{"formula": "non-crystalline In–Ga–Zn oxide with [In]:[Ga]:[Zn] = 2:3:1", "case": "O atom (bonded to 2 Ga and 1 Zn at 1.81 to 1.96 Å), quenched sample no. 7, free of defects", "xc": "HSE06 on r2SCAN geometries", "remark": "such values missed their lab check; a learned potential made the glass", "¹⁷O NMR quadrupolar coupling parameter C_Q [MHz]": 4.38}
{"formula": "non-crystalline In–Ga–Zn oxide with [In]:[Ga]:[Zn] = 1:4:1", "case": "O atom (bonded to 3 Ga; 2.52 Å from the defect) at an O vacancy holding one H (charge +1; as H on metal; the missing O was bonded to 1 In and 2 Ga; nearest metals Ga at 2.0 Å, In at 2.1 Å, Ga at 2.2 Å, Ga at 3.1 Å and In at 3.6 Å)", "xc": "LAK on r2SCAN geometries", "remark": "such values missed their lab check; a learned potential made the glass", "¹⁷O NMR quadrupolar coupling parameter C_Q [MHz]": 5.10}